First-principles data

compound  symmetry  case  functional  remark  average distance between the defect B atom and 2 neighboring O atoms [Å]
alpha-quartz SiO2  P3221  B on Si's site next to interstitial Na, charge 0, C1 symmetry  PBEsol at r2SCAN's lattice  -  1.442
m-HfO2  -  interstitial boron, defect charge +3, C1 point symmetry  HSE06 at r2SCAN's lattice  the structure may be metastable in r2SCAN  1.440